Simulation summary

| Formula | Case | Method | Remark | C_Q(¹⁷O) [MHz] |
|---|---|---|---|---|
| non-crystalline InGaZnO$_{4}$ | O atom (bonded to 2 In, 1 Ga and 1 Zn; 3.70 Å from the defect) at interstitial H (charge -1; as H on metal; nearest metals Ga at 1.6 Å, Zn at 2.0 Å, Ga at 2.8 Å, In at 3.0 Å and Ga at 3.3 Å) | LAK on r²SCAN geometries | such values missed their lab check; a learned potential made the glass; usually not the lowest form at this charge; includes a lasting rearrangement of the glass | 2.07 |